DFT results

corundum-type In2O3 (R-3c) by derived from AMSET without the carriers' screening of phonons (r2SCAN's bands fitted to HSE06's, with spin-orbit coupling), and from the phonons' Boltzmann equation (r2SCAN) => peak figure of merit with holes at 600 K for the lattice scaled from 300 K 0.061
ScInS3 (Cmc21, #36) by derived from AMSET without the carriers' screening of phonons (r2SCAN's bands fitted to HSE06's, with spin-orbit coupling), and from the phonons' Boltzmann equation (r2SCAN+rVV10) => peak figure of merit with holes at 600 K for the lattice scaled from 300 K 0.082
BiScS3 (Pnma), temperature: 300 by derived from AMSET without the carriers' screening of phonons (r2SCAN's bands fitted to HSE06's, with spin-orbit coupling), and from the phonons' Boltzmann equation (r2SCAN+rVV10) => peak figure of merit with holes at 600 K for the lattice scaled from 300 K 0.17
Cd5Te4S (R3m, #160) by derived from AMSET without the carriers' screening of phonons (r2SCAN's bands fitted to HSE06's, with spin-orbit coupling), and from the phonons' Boltzmann equation (r2SCAN+rVV10) => peak figure of merit with holes at 600 K for the lattice scaled from 300 K 0.152
AlS (P63/mmc, #194) by derived from AMSET without the carriers' screening of phonons (r2SCAN's bands fitted to HSE06's, with spin-orbit coupling), and from the phonons' Boltzmann equation (r2SCAN+rVV10) => peak figure of merit with holes at 600 K for the lattice scaled from 300 K 0.025
half-Heusler TaFeSb (F-43m) by derived from AMSET without the carriers' screening of phonons (r2SCAN's bands fitted to HSE06's, with spin-orbit coupling), and from the phonons' Boltzmann equation (r2SCAN) => peak figure of merit with holes at 600 K for the lattice scaled from 300 K 0.272
Sc2TeS2 (Immm, #71) by derived from AMSET without the carriers' screening of phonons (r2SCAN's bands fitted to HSE06's, with spin-orbit coupling), and from the phonons' Boltzmann equation (r2SCAN+rVV10) => peak figure of merit with holes at 600 K for the lattice scaled from 300 K 0.096
MgHgS2 (P-4m2, #115) by derived from AMSET without the carriers' screening of phonons (r2SCAN's bands fitted to HSE06's, with spin-orbit coupling), and from the phonons' Boltzmann equation (r2SCAN) => peak figure of merit with holes at 600 K for the lattice scaled from 300 K 0.322
Ba3TaP3O (Pnma) by derived from AMSET without the carriers' screening of phonons (r2SCAN's bands fitted to HSE06's, with spin-orbit coupling), and from the phonons' Boltzmann equation (r2SCAN+rVV10) => peak figure of merit with holes at 600 K for the lattice scaled from 300 K 0.096
ZnGaPS (R3m, #160) by derived from AMSET without the carriers' screening of phonons (r2SCAN's bands fitted to HSE06's, with spin-orbit coupling), and from the phonons' Boltzmann equation (r2SCAN) => peak figure of merit with holes at 600 K for the lattice scaled from 300 K 0.066
Bi4Al2S9 (P-3c1, #165) by derived from AMSET without the carriers' screening of phonons (r2SCAN's bands fitted to HSE06's, with spin-orbit coupling), and from the phonons' Boltzmann equation (r2SCAN+rVV10) => peak figure of merit with holes at 600 K for the lattice scaled from 300 K 0.217
AlTe (P63/mmc, #194) by derived from AMSET without the carriers' screening of phonons (r2SCAN's bands fitted to HSE06's, with spin-orbit coupling), and from the phonons' Boltzmann equation (r2SCAN+rVV10) => peak figure of merit with holes at 600 K for the lattice scaled from 300 K 0.081
Cd4BeTe5 (I-4, #82) by derived from AMSET without the carriers' screening of phonons (r2SCAN's bands fitted to HSE06's, with spin-orbit coupling), and from the phonons' Boltzmann equation (r2SCAN+rVV10) => peak figure of merit with holes at 600 K for the lattice scaled from 300 K 0.356
InGeTe3 (R-3, #148), temperature: 600, bands: hse06, carriers: holes, doping: 19 by derived from AMSET without the carriers' screening of phonons (r2SCAN's bands fitted to HSE06's, with spin-orbit coupling), and from the phonons' Boltzmann equation (r2SCAN+rVV10) => peak figure of merit with holes at 600 K for the lattice scaled from 300 K 0.682
In2Te2S (Cc) by derived from AMSET without the carriers' screening of phonons (r2SCAN's bands fitted to HSE06's, with spin-orbit coupling), and from the phonons' Boltzmann equation (r2SCAN+rVV10) => peak figure of merit with holes at 600 K for the lattice scaled from 300 K 0.295
Al2SiTe (I-42d, #122) by derived from AMSET without the carriers' screening of phonons (r2SCAN's bands fitted to HSE06's, with spin-orbit coupling), and from the phonons' Boltzmann equation (r2SCAN) => peak figure of merit with holes at 600 K for the lattice scaled from 300 K 0.199
Sr3Ga2P4 (C2/c) by derived from AMSET without the carriers' screening of phonons (r2SCAN's bands fitted to HSE06's, with spin-orbit coupling), and from the phonons' Boltzmann equation (r2SCAN+rVV10) => peak figure of merit with holes at 600 K for the lattice scaled from 300 K 0.159
Lu2Se2S (Immm, #71) by derived from AMSET without the carriers' screening of phonons (r2SCAN's bands fitted to HSE06's, with spin-orbit coupling), and from the phonons' Boltzmann equation (r2SCAN+rVV10) => peak figure of merit with holes at 600 K for the lattice scaled from 300 K 0.055
wurtz-kesterite Ag2ZnSiS4 by derived from AMSET without the carriers' screening of phonons (r2SCAN's bands fitted to HSE06's, with spin-orbit coupling), and from the phonons' Boltzmann equation (r2SCAN) => peak figure of merit with holes at 600 K for the lattice scaled from 300 K 0.477
Mg3Te2Se (Cmc21, #36), temperature: 300 by derived from AMSET without the carriers' screening of phonons (r2SCAN's bands fitted to HSE06's, with spin-orbit coupling), and from the phonons' Boltzmann equation (r2SCAN+rVV10) => peak figure of merit with holes at 600 K for the lattice scaled from 300 K 0.086
chalcopyrite CdSnP2 (I-42d) by derived from AMSET without the carriers' screening of phonons (r2SCAN's bands fitted to HSE06's, with spin-orbit coupling), and from the phonons' Boltzmann equation (r2SCAN) => peak figure of merit with holes at 600 K for the lattice scaled from 300 K 0.246
MgSnSb2 (I-42d, #122) by derived from AMSET without the carriers' screening of phonons (r2SCAN's bands fitted to HSE06's, with spin-orbit coupling), and from the phonons' Boltzmann equation (r2SCAN+rVV10) => peak figure of merit with holes at 600 K for the lattice scaled from 300 K 0.372
wurtzite ZnS (P63mc) by derived from AMSET without the carriers' screening of phonons (r2SCAN's bands fitted to HSE06's, with spin-orbit coupling), and from the phonons' Boltzmann equation (r2SCAN+rVV10) => peak figure of merit with holes at 600 K for the lattice scaled from 300 K 0.0479
chalcopyrite ZnSiP2 (I-42d, #122) by derived from AMSET without the carriers' screening of phonons (r2SCAN's bands fitted to HSE06's, with spin-orbit coupling), and from the phonons' Boltzmann equation (r2SCAN) => peak figure of merit with holes at 600 K for the lattice scaled from 300 K 0.184